First-principles data

## InGaAlP3 in P3m1, +2% biaxial strain in the (0001) plane
r²SCAN results
elastic strain energy: 9.393 meV atom⁻¹
mean in-plane stress (negative in compression): 3.297 GPa

## CaTaO3 in Pm-3m, cubic
GGA-PBEsol results
remark: without LO-TO splitting
top zone-centre optical mode: 684 cm^-1

## NaBSe2 in Cm, at 5 GPa
optB88-vdW results
density of electronic states g(E) within roughly 0.2 eV on either side of the Fermi level: 0.363 states/eV per atom
⟨v_F⟩: 2.941 10⁵ m/s

## AlTaCl8 in P2, monoclinic
PET-OMat-S+D3(BJ) (machine-learned potential) results
V/N: 28.1 Å³/atom

## GaAlAsSb in R3m, rhombohedral
rev-vdW-DF2 results
B_0: 53 GPa

## CdHgBr4, sheet, on the lattice of CdHgCl4
LDA results
theoretical E_g^dir: 2.299 eV

## InSbSe2Te, ultrathin sheet, in the BiSbSe2Te lattice
HSE results
theoretical E_g^dir: 1.596 eV

## lithium thiogallate in Pmmm, orthorhombic, in the LiAlS2 lattice
GGA-PBEsol results
remark: doubtful
density of electronic states g(E) within roughly 0.2 eV on either side of the Fermi level: 0.072 states/eV per atom

## Zr2TiS3Se3 in P3m1, trigonal
PBE+D3(BJ) results
remark: doubtful: the gap is so narrow that the bands may be crossed or inverted
theoretical VBM–CBM gap: 0.02 eV

## GeScSbSe2Te2 in I-4m2, +1.2% uniaxial strain along [001]
SevenNet-0 (machine-learned potential) results
elastic strain energy: 0.989 meV atom⁻¹
uniaxial stress (tension positive): 0.903 GPa

## double perovskite Cs2CuInBr6
PBE+D3 results
remark: without LO-TO splitting
top zone-centre optical mode: 146 cm^-1

## MnAu2 in I4/mmm, tetragonal, -3% isotropic strain within the (001) plane
AM05 results
net magnetic moment μ: 1.33 Bohr magnetons per atom
expt.: unstrained MnAu2 (tetragonal, I4/mmm): saturation moment per atom 1.16 μB (in a saturating field, field-induced ferromagnetic state, extrapolated to infinite field and 0 K, magnetization)

## Ca2TiSiO6 in P4/mmm, P4/mmm order with 67% unlike pairs
GGA-PBEsol results
crystallographic density D_x: 4.102 g/cm^3
average nearest-neighbor distance ⟨d_NN⟩: 1.963 angstrom

## YSc2InN4 in P2/m, monoclinic
HSE results
theoretical E_g^dir: 1.893 eV

## Ba2RuTaO6 in P4/mmm
GGA-PBE results
density of electronic states g(E) within roughly 0.2 eV on either side of the Fermi level: 0.290 states/eV per atom
spin polarization near the Fermi level: -30.85 %
maximum site-projected spin moment: 0.580 μ_B

## InAlSb2 in Cm, monoclinic, +2% strain along [001], no Poisson relaxation
GGA-PBE results
theoretical E_g^dir: 0.355 eV

## TiTaMo6 in P4/mmm, +2% uniaxial strain along [100]
SevenNet-l3i5 (machine-learned potential) results
V/N: 16.2 Å³/atom

## RbBi2 in Fd-3m, +2% biaxial strain in the (001) plane, other dimensions held
revPBE results
elastic strain energy: 5.562 meV atom⁻¹
mean in-plane stress (negative in compression): 1.062 GPa

## nickel iodide, ultrathin sheet
LDA results
wavenumber of the lowest-lying optical phonon at the Brillouin zone centre (negative if imaginary): 81.16 cm^-1

## Co3Pt3Cu2 in R3m, rhombohedral
MACE-MPA-0 (machine-learned potential) results
V/N: 13.4 Å³/atom

## BaPbF4 in R-3m, rhombohedral
GGA-PBE results
remark: without LO-TO splitting
top zone-centre optical mode: 282 cm^-1

## Pt2NBr in P-4m2, tetragonal
MACE-MPA-0 (machine-learned potential) results
remark: doubtful: it relaxed to a cell whose proportions differ from the given one's by over 8%
B_0: 79 GPa

## Hf2IrNi in P4/mmm
rSCAN results
density of electronic states g(E) within roughly 0.2 eV on either side of the Fermi level: 0.754 states/eV per atom
⟨v_F⟩: 3.829 10⁵ m/s

## TiCrRu2N2 in P4mm
LDA results
density of electronic states g(E) within roughly 0.2 eV on either side of the Fermi level: 1.232 states/eV per atom